Computed values

| Crystal | Symmetry | Functional | Constrained-RPA on-site interaction U for the frontier d manifold [eV] | JH (cRPA, frontier d bands) [eV] | U/W (cRPA, frontier d bands) | Energy needed to transfer an electron from one ion to another, normalized by its orbitals' broadening from hopping |
|---|---|---|---|---|---|---|
| Li3FeF6 | R3 | constrained RPA (on PBEsol's bands without spin) | 6.2 | 0.53 | 3.96 | 44.17 |
| TiOF | P4/mmm | constrained RPA (on PBEsol's bands without spin) | 5.2 | 0.44 | 0.69 | 1.11 |